DFT results

Task: estimate the r²SCAN result for an O atom (bonded to 2 Ga and 1 Zn; 3.86 Å from the defect) at an O vacancy (charge +2; the missing O was bonded to 2 In and 1 Zn; nearest metals In at 2.2 Å, Ga at 2.4 Å, Zn at 2.7 Å, Ga at 3.0 Å and In at 3.0 Å) in amorphous InGaZnO4 (remark: not checked against measurements; a learned potential made the glass; without the cell's charged background, about 0.2 eV higher per unit of positive charge; with the core hole its sign may differ).
Answer: initial-state O 1s binding-energy shift (relative to its element's mean in the defect-free film) -0.54 eV and initial-state O 1s binding-energy shift (relative to the same atom without the defect) -0.12 eV

Task: estimate the ωB97M-V//ωB97X-D3(BJ) result for gaseous IrOI (name: iodooxoiridium) (remark: a ground state's spin is unsure).
Answer: Ir 5d share of the extra electron's orbital in the relaxed anion 56 %, O 2p share of the extra electron's orbital in the relaxed anion 29 %, Ir 6s share of the extra electron's orbital in the relaxed anion 6 %, I 5p share of the extra electron's orbital in the relaxed anion 6 % and root-mean-square radius of the extra electron's orbital in the relaxed anion 1.6 Å

Task: estimate the HSE06-D3(BJ)//r2SCAN+rVV10 with a CCSD(T) cluster correction result for the reaction Si2H6(g) → SiH3* + SiH3* (dissociative adsorption) at two bonded surface atoms (bare Si and bare Si) on Si(110) surface with all other surface sites capped by H (1.25 nm² cell) (remark: not checked against measurements).
Answer: adsorption energy before reaction (negative if bound) -0.45 eV and reaction energy (from the separated reactants to the product) -2.66 eV

Q: What does RPBE//rev-vdW-DF2 give for Al(Me-amd)(CH₃)₂* → Al(Me-amd)(CH₃)* + CH₃* on the Al/Rh-terminated RhAl(110) surface (Me-amd: N,N'-dimethylacetamidinate) (remark: the reactant is unbound in this method, so this means little)?
A: The activation barrier from the adsorbed reactant is 0.24 eV.

Q: What does HSE06 (partly with r2SCAN force constants) + T-matrix and Boltzmann transport give for Zn on Al's site in zinc-blende AlP (F-43m) (charge -1, no free-carrier scattering) (remark: the same calculation in r2SCAN missed its lab check on dopants that give free carriers; the defect's scattering is probably a little low)?
A: The lattice thermal conductivity at 300 K (1e17 defects/cm³) is 105 W/(m K), the lattice thermal conductivity at 300 K (1e18 defects/cm³) is 103 W/(m K), the lattice thermal conductivity at 300 K (1e19 defects/cm³) is 91.5 W/(m K), the lattice thermal conductivity at 300 K (1e20 defects/cm³) is 55.8 W/(m K) and the lattice thermal conductivity at 300 K (1e21 defects/cm³) is 22.5 W/(m K).

Task: estimate the HSE06 on r2SCAN+rVV10 geometries result for non-polar orthorhombic (Pbcn) HfO2 with Ce on 6.25% of the cation sites (clamped to the polar phase's (111) plane at +1% biaxial strain, in its own lowest orientation, one quasi-random Hf30Ce2O64 cell) (remark: not checked against measurements).
Answer: computed band gap (counting any defect levels) 4.05 eV

Task: estimate the rev-vdW-DF2 result for solid Y2(C4H14NSi2)6 (C4H14NSi2 has SMILES C[SiH](C)[N-][SiH](C)C) (molecular crystal, space group P-1, 2 formula units per primitive cell) (remark: this method missed its lab check on differences between like compounds; melting and decomposition are ignored; this method overstates metal-organics' vapor pressures, on average over tenfold; this functional's sublimation energies depend on the pseudopotentials).
Answer: log10 of the vapor pressure in Pa (25 °C) -6.0, log10 of the vapor pressure in Pa (100 °C) -0.3, log10 of the vapor pressure in Pa (150 °C) 2.4, log10 of the vapor pressure in Pa (200 °C) 4.5 and sublimation temperature at a vapor pressure of 1 Torr 418 K

Q: What does transition-state theory on optB88-vdW//r2SCAN+rVV10 give for the reaction O-H* + Ru(acac)3 → O-Ru(acac)2* + Hacac (Ru(acac)3 = tris(acetylacetonato)ruthenium) on β-Si3N4(0001) with 6.0 OH and 6.0 NH per nm² (1.50 nm² cell, gas at 10 Pa) (remark: not checked against measurements; a lower, reacted state exists; the slab has a lower form)?
A: The Arrhenius activation energy of desorption of the gaseous product (250 °C) is 1.37 eV and the log10 of the rate constant of desorption of the gaseous product in s⁻¹ (250 °C) is 6.0.

Q: What does r²SCAN give for the Si surface vacancy on Si/Ti-terminated C49-TiSi₂(001) (ideal cut) (remark: not checked against measurements; this ideal face wouldn't be stable in equilibrium)?
A: The Vineyard attempt frequency (across [100]) is 39 THz and the magnitude of the saddle's imaginary frequency (across [100]) is 3.7 THz.

Q: What does LDA give for LaAlO₃ with the perovskite structure ((001) film at -3% biaxial strain, space group I4/mcm, pseudocubic axes a ≤ b, single domain at 0 K and fixed strain) (remark: not checked against measurements)?
A: The permittivity between fields of ±1 MV/cm (normal to the film) is 28.1, the polarization induced by 1 MV/cm (normal to the film) is 2.40 μC/cm² and the energy density stored at 1 MV/cm (normal to the film) is 1.20 J/cm³.

Q: What does ωB97M(2)//PBE0-D3(BJ) give for the gas-phase reaction Al(OtBu)3 + H2O → Al(OH)(OtBu)2 + tBuOH (remark: not checked against measurements)?
A: The reaction enthalpy at 298 K is 4.0 kJ/mol.

Q: What does PBE0-D3(BJ)//ωB97X-D3(BJ) give for the gas-phase dissociative electron attachment e⁻ + InMe2(O2CH) → InMe2 + O2CH⁻ (remark: not checked against measurements)?
A: The thermochemical threshold energy at 0 K is 1.13 eV.